Computed values

With HSE06-D3(BJ)//r2SCAN+rVV10, we obtain for the ligand transfer F* + SiF2Cl2 → Cl* + SiF3Cl, which hands Cl to a top Si atom (originally bonded to 3 O and 1 F) on α-cristobalite SiO2(101) with 4.9 F per nm² (1.63 nm² cell) (remark: not checked against measurements) an adsorption energy before reaction (negative if bound) of -0.39 eV, an energy of reaction between the separated reactants and the separated products of -0.06 eV, a ΔE_rxn (separated reactants → adsorbed products, before desorption) of -0.28 eV and a desorption energy (E_des) of the gas-phase product of 0.22 eV.